bare amorphous InGaZnO4, N atom (bonded to 2 C and Zr, and to Zn of the surface) of intact adsorbed ZrCp(NMe2)3, coverage 0.86 per nm² by r2SCAN ΔSCF on r2SCAN+rVV10 geometries (remark: not checked against measurements; one small patch, and a learned potential made the glass; at best metastable, as a reacted form is lower) => ΔE<sub>B</sub>(N 1s) referenced to the mean of 3 N atoms bonded to 2 C and Zr in gas-phase CpZr(NMe2)3 1.43 eV, initial-state part of the N 1s shift (relative to N bonded to 2 C and Zr in gaseous ZrCp(NMe2)3, a mean over 3 such atoms) 2.50 eV, final-state (screening) part of the N 1s shift (relative to N bonded to 2 C and Zr in gaseous ZrCp(NMe2)3, a mean over 3 such atoms) -1.07 eV
monolayer MoS<sub>2</sub> capped with amorphous SiO<sub>2</sub>, added F atom (bonded to 1 H at 1.02 Å; 0.9 Å into the amorphous SiO2 from the interface) at an S vacancy with added 2 F (charge 0; 0.8 Å into the monolayer MoS2 from the interface) in a stack by HSE06 ΔSCF on HSE06+D3(BJ) geometries (remark: atoms' shifts narrowly missed their lab check; one small model of the interface) => F 1s BE with respect to the VBM of monolayer MoS<sub>2</sub> (calibrated to one measured peak) 681.69 eV
gaseous BMe2(AsH3), name: (arsine)dimethylboron by binary-encounter-Bethe (BEB) theory on G0W0 levels//ωB97X-D3(BJ) (remark: this method missed its lab check) => peak electron-impact TICS 15.1 Å²
protolysis of Rh(MeCp)(C6H8) with CH<sub>3</sub>CH<sub>2</sub>OH in the gas phase, yielding Rh(CH<sub>3</sub>CH<sub>2</sub>O)(C6H8) + MeCpH, MeCpH: 1-methylcyclopentadiene, chd: 1,3-cyclohexadiene by r2SCAN-D4//ωB97X-D3(BJ) (remark: the same calculation in ωB97M-V missed its lab check on activation energies; the saddle lies below the separated products) => activation enthalpy at 298 K relative to the separated reactants on the singlet surface 100.1 kJ/mol
MoF<sub>5</sub> adsorbed on silicon-terminated Mo<sub>3</sub>Si(110) after deposition of 17.7 at./nm² of silicon, surface cell area 1.35 nm² by r2SCAN+rVV10//rev-vdW-DF2 (remark: the same calculation in rev-vdW-DF2 missed its lab check on clean surfaces; the surface itself rearranges; an adsorbed state may be short-lived; the search may have missed a lower arrangement of the layer) => change in adsorption energy relative to the clean surface (positive = weaker binding) 0.68 eV
near-interface V_Al in a pseudomorphic Al<sub>0.5</sub>Ga<sub>0.5</sub>N/GaN(0001) heterostructure, depth 1.6 Å in Al<sub>0.5</sub>Ga<sub>0.5</sub>N from interface 1, GaN Ga-face (0001) contacting Al<sub>0.5</sub>Ga<sub>0.5</sub>N, bonded to 4 N by HSE06 (remark: one site in one model; this method missed its lab check) => (0/-1) charge transition level above the VBM of GaN 1.36 eV, E<sub>c</sub> − E(0/-1), GaN 1.85 eV, (0/-1) charge transition level above the VBM of Al<sub>0.5</sub>Ga<sub>0.5</sub>N 1.68 eV, E<sub>c</sub> − E(0/-1), Al<sub>0.5</sub>Ga<sub>0.5</sub>N 2.46 eV, (-1/-2) charge transition level above the VBM of GaN 1.75 eV, E<sub>c</sub> − E(-1/-2), GaN 1.46 eV
A-type lanthana, O<sub>i</sub>–Hf<sub>La</sub> complex, charge 0, spin 1/2, about Cs symmetry, nucleus: La with 7 O at 2.37 to 2.71 Å, 2.56 Å from the atom with the most spin, mean of 2 alike by HSE06 (remark: this charge is never the stable one; the isotropic part lacks core polarization) => ¹³⁹La A-tensor principal component (smallest in magnitude) -8.82 MHz, ¹³⁹La A-tensor principal component (intermediate in magnitude) -11.6 MHz, lanthanum-139 principal hyperfine constant A<sub>zz</sub> (largest in magnitude) -13.1 MHz
gaseous SiOI2, name: diiodooxosilicon by G0W0@ωB97X-D3(BJ)//ωB97X-D3(BJ) (remark: not checked against measurements) => binding energy of occupied level 10 counted down from the HOMO, degenerate levels counted once 22.1 eV, binding energy of occupied level 11 counted down from the HOMO, degenerate levels counted once 22.8 eV, binding energy of occupied level 12 counted down from the HOMO, degenerate levels counted once 28.7 eV
HCOO adsorbed on the (111) surface of Ir precovered with 2.5 Me-amd per nm², 1.61 nm² cell, Me-amd: N,N'-dimethylacetamidinate by rev-vdW-DF2 (remark: this method missed its lab check on clean surfaces) => formation energy relative to H<sub>2</sub>O(g), CH<sub>4</sub>(g) and H<sub>2</sub>(g) 1.11 eV
MgO (magnesia), Pt<sub>Mg</sub>, charge -1, spin 1/2, about D4h symmetry, nucleus: Mg with 6 O at 1.99 to 2.12 Å, 4.23 Å from the atom with the most spin, mean of 4 alike by PBEsol on HSE06 geometries => magnesium-25 quadrupole coupling constant eQV_zz/h -4.14 MHz, spin density integrated over the atom's Voronoi cell 0.008 electrons
one C atom on free-standing pristine monolayer 1H-MoS2, at the transition state for passing through by RPBE-D3(0) on r2SCAN+rVV10 geometries (remark: bonds of the sheet break open) => M<sub>tot</sub> (spin) 2 μB
distorted cubic TaN(100) without adsorbates, Cl atom (in ClSn; bonded to Sn, and to Ta of the surface) of reacted SnCl4 (split into Cl2Sn (on Ta) and 2 × Cl (on Ta)), adsorbed at a surface density of 0.65 × 10¹⁴ per cm² by RPBE ΔSCF on r2SCAN+rVV10 geometries (remark: not checked against measurements; the thin slab distorts; the surface is metastable, as it has a lower form; the slab is probably too thin, so it may be 0.4 eV off; other products may be lower) => Cl 2p3/2 binding energy shift relative to Cl bonded to Sn in gas-phase SnCl<sub>4</sub> (work function of the adsorbate-free surface added) -4.12 eV
Ti2CN in I41/amd, Sc on Ti's site, an ordered alloy by PBEsol on r2SCAN geometries (remark: not checked against measurements) => dissolution energy of Sc with elemental bulk Sc and Ti as reference states 0.39 eV
GaN (gallium(III) nitride), H<sub>i</sub>–Sn<sub>Ga</sub> complex, total spin moment of 1 μB in the +1 charge state and 0 μB in the 0 charge state, with a metastable structure in the +1 charge state by HSE06 (remark: one charge is never the lowest (negative U)) => configuration coordinate displacement ΔQ for the +1/0 transition 1.96 amu^½ Å, ΔR<sub>max</sub> between charge states +1 and 0 0.28 Å
amorphous In-Ga mixed oxide with a molar In-to-Ga ratio of 1:5, Ga atom (bonded to 4 O; 3.31 Å from the defect) at interstitial H (charge +1; as a hydroxyl; nearest metals Ga at 2.4 Å, Ga at 2.5 Å, In at 2.5 Å, Ga at 2.7 Å and Ga at 3.3 Å) by LAK on r2SCAN geometries (remark: such values missed their lab check; a learned potential made the glass) => quadrupole interaction constant C_Q of the ⁷¹Ga nucleus 16.3 MHz
inward diffusion of S at the Si/Ti-terminated C54-TiSi2(131) surface, axes a < b < c, 1.4 S atoms/nm², from its most stable site on the surface to that 2.15 to 4.3 Å deep by RPBE + harmonic transition-state theory on rescaled rev-vdW-DF2 geometries and vibrations (remark: not checked against measurements; rough, as the saddle is mainly a motion of other atoms; the saddle leads to a state with a displaced host atom) => base-10 logarithm of the rate constant in s⁻¹ at 200 °C -43.0, base-10 logarithm of the rate constant in s⁻¹ at 300 °C -33.3, base-10 logarithm of the rate constant in s⁻¹ at 400 °C -26.5
IrO2 in P42/mnm, dissolved Co, rich limits set by the pure elements or spontaneous vacancies, ignoring other compounds by RPBE on r2SCAN geometries (remark: the same calculation in r2SCAN missed its lab check; this route is in doubt) => equilibrium E<sub>a</sub> for Ir-vacancy-assisted diffusion from the ground-state site, Ir-rich 5.89 eV, equilibrium E<sub>a</sub> for Ir-vacancy-assisted diffusion from the ground-state site, O-rich 4.06 eV
amorphous In-Zn mixed oxide with a molar In-to-Zn ratio of 2:1, O atom (bonded to 1 In and 2 Zn at 1.91 to 2.30 Å), undefected host, quenched structure no. 5 by HSE06 on r2SCAN geometries (remark: such values missed their lab check; a learned potential made the glass) => oxygen-17 quadrupolar coupling C_Q 4.65 MHz
hydroxylated (101) face of α-cristobalite (SiO<sub>2</sub>) bearing 4.9 Q³ silanols per nm², etch step (*CH2)2(*O)SiF + H(g) → (*CH2)2SiF• + *OH (H• breaking the Si-O back bond, from the O side; CH2 in place of two of the site's O neighbours), 1.63 nm² surface cell by rev-vdW-DF2//r2SCAN+rVV10 (remark: r2SCAN+rVV10 missed its lab check on barriers; a lower path may exist; semilocal DFT tends to lower or remove radicals' barriers) => E<sub>act</sub> (adsorbed reactants → TS) 1.39 eV, transition-state energy relative to the separated reactants 1.29 eV, backward barrier 0.42 eV
monoclinic hafnia in P2<sub>1</sub>/c, In<sub>Hf</sub>–C<sub>O</sub> complex, charge 0, spin 1/2, on the O site with 3 Hf at a mean 2.08 Å, about C1 symmetry, nucleus: C with 1 O at 1.45 Å, 1 In at 2.10 Å and 1 Hf at 2.24 Å, part of the defect and with the most spin by HSE06 => smallest-magnitude principal value of the ¹³C hyperfine tensor 28.5 MHz, principal ¹³C hyperfine coupling constant of intermediate magnitude 37.2 MHz, largest-magnitude principal value of the ¹³C hyperfine tensor 236 MHz, core-polarization correction to the ¹³C Fermi-contact hyperfine coupling -78.6 MHz
O dangling bond (backed by one Si) with added CH3 near the interface of SiO2 on the polar faces of 4H-SiC, 3.3 Å into the amorphous SiO<sub>2</sub> from interface 1, the Si face (0001) of 4H-SiC against SiO<sub>2</sub> by HSE06 (remark: one site in one model; a metastable level; a lower structure may be missing; the carrier is trapped on other atoms nearby; this method missed its lab check) => position of the +2/+1 charge transition level relative to the valence-band maximum of 4H-SiC 1.19 eV, position of the +1/0 charge transition level relative to the valence-band maximum of 4H-SiC 0.18 eV
Si (silicon), Cr<sub>i</sub>–Ga<sub>Si</sub> complex, charge 0, spin 5/2, about C3v symmetry, nucleus: Si with 4 Si at 2.35 to 2.42 Å and 1 Cr at 2.76 Å, 2.76 Å from the atom with the most spin, mean of 3 alike by HSE06 (remark: the isotropic part lacks core polarization) => ²⁹Si a<sub>iso</sub> 1.68 MHz, axial spin-dipolar term b of the ²⁹Si A-tensor (A∥ = a<sub>iso</sub> + 2b) -1.35 MHz
anatase TiO<sub>2</sub>:Mg,Sb (4 Mg and 8 Sb at Ti sites, 12-formula-unit cell), most stable configuration found, fully relaxed cell, monoclinic Cm, parent anatase axes with a ≤ b, monodomain, constant strain, T = 0 K by r2SCAN+rVV10 with PBEsol's Born charges and ε∞ (remark: this method missed its lab check) => dielectric constant along a between fields of ±1 MV/cm 9.47, polarization change ΔP along a under an applied field of 1 MV/cm 0.75 μC cm⁻², stored energy density at 1 MV/cm along a 0.38 J/cm³
H<sub>2</sub> on F-precovered Ru(0001) (11.8 F/nm²), surface cell area 1.02 nm² by rev-vdW-DF2 (remark: this method missed its lab check on clean surfaces) => adsorption energy, with more negative values meaning stronger binding -0.05 eV
polar orthorhombic HfO<sub>2</sub> (space group Pca2_1) with 9.38% of the cations replaced by Ga and 9.38% by V, zero stress, single Hf<sub>26</sub>Ga<sub>3</sub>V<sub>3</sub>O<sub>64</sub> SQS, single domain, axis 1 ∥ long axis, axis 3 ∥ P (fluorite reference) by LDA (remark: not checked against measurements; uncertain, as one strain is very soft; functionals disagree widely) => d33 piezoelectric coefficient -3.8 pm/V
CH<sub>3</sub>CH(CH<sub>3</sub>)OH* → CH<sub>3</sub>C(CH<sub>3</sub>)OH* + H*, Rh(111), 2.5 Me-amd nm⁻² precoverage, 1.57 nm² cell, Me-amd: N,N'-dimethylacetamidinate by optB88-vdW//rev-vdW-DF2 (remark: the same calculation in rev-vdW-DF2 missed its lab check on clean surfaces' barriers; it binds differently on the clean surface; the clean surface's cell may differ in width) => change in transition-state energy from the clean surface, with both energies relative to the gas 0.19 eV
amorphous Al2O3 with 7.2 F per nm², C atom (bonded to 2 O) of intact adsorbed CO2, coverage 0.90 per nm² by r2SCAN on r2SCAN+rVV10 geometries (remark: one small patch, and a learned potential made the glass; the surface is metastable, as it has a lower form; less sure, as electrons probably drifted into a level that the hole pulls down) => Bader charge on core-ionised C, counting the hole's positive charge 1.16 e, screening electrons gained by the adsorbate with the core hole (Bader count, which overstates charge transfer) 0.27
beta-gallium(III) oxide in C2/m, vanadium on the Ga site, charge 0, spin 1, on the Ga site with 6 O at a mean 2.00 Å, about Cs symmetry, nucleus: O with 2 Ga at 1.84 Å and 1 V at 1.95 Å, 1.95 Å from the atom with the most spin by HSE06 => l = 1 component of the spin population in the atom's PAW sphere -0.012 electrons
gaseous RuCpEt(CO), name: carbonyl(cyclopentadienyl)(ethyl)ruthenium by binary-encounter-Bethe (BEB) theory on G0W0 levels//ωB97X-D3(BJ) (remark: not checked against measurements) => peak electron-impact TICS 28.5 Å², peak position of the electron-impact ionization cross section 74 eV
amorphous mixed oxide of indium, gallium and zinc in the atomic proportions 2:1:1, O atom (bonded to 2 In, 1 Ga and 1 Zn at 1.98 to 2.11 Å), undefected host, quenched structure no. 8 by r2SCAN (remark: such values missed their lab check; a learned potential made the glass) => oxygen-17 quadrupolar coupling C_Q 1.83 MHz, asymmetry parameter η of the electric field gradient tensor 0.51
amorphous mixed oxide of indium, gallium and zinc in the atomic proportions 3:2:1, O atom (bonded to 3 In at 2.11 to 2.20 Å), undefected host, quenched structure no. 8 by HSE06 on r2SCAN geometries (remark: such values missed their lab check; a learned potential made the glass) => oxygen-17 quadrupolar coupling C_Q 5.70 MHz
a free-standing (111) film of 6 cation layers cut from polar orthorhombic (Pca21) ZrO2, polar axis c, with 1 × (OH⁻ added on the positive face and H⁺ added on the negative face), doped with 1 La for Zr and 1 interstitial H per 46 Å² cell, dopants in the outermost cation layer at the polarization's positive face by r2SCAN on r2SCAN+rVV10 geometries (remark: not checked against measurements; sensitive to the arrangement of H) => E<sub>vac</sub> offset change vs. undoped film (P+ face minus P− face) -0.62 eV